Calculated properties

## cubic LiHfRhGe (space group F-43m)
WC results
conduction-band effective mass: 0.56 mₑ

## rhombohedral La2Te2S (space group R-3m)
rev-vdW-DF2 results
conduction-band effective mass: 0.51 mₑ

## rhombohedral KRhSe2 (space group R-3m)
MVS results
conduction-band effective mass: 0.38 mₑ

## orthorhombic LaYAl2O6 (space group Imm2), under 3 GPa pressure
vdW-DF-cx results
conduction-band effective mass: 0.77 mₑ

## wurtz-stannite AgCd2GaS4, -1.5% (001) biaxial strain
TASK results
conduction-band effective mass: 0.22 mₑ

## CsGeBiCl6 (space group P312)
HISS results
conduction-band effective mass: 0.82 mₑ

## rhombohedral In5GaAlN7 (space group R3m), -1.5% uniaxial deformation along [0001]
MS0 results
conduction-band effective mass: 0.11 mₑ

## Cd4ScAlO7 (space group P63/mmc)
GGA-PBEsol results
conduction-band effective mass: 0.18 mₑ